First-principles data

Compound; Symmetry; Theory; Remark; ΔEf [eV per atom]
Hg2TlAlCl4; Cm; PET-OMat-S (machine-learned potential); doubtful: it relaxed to a cell whose proportions differ from the given one's by over 8%; -1.20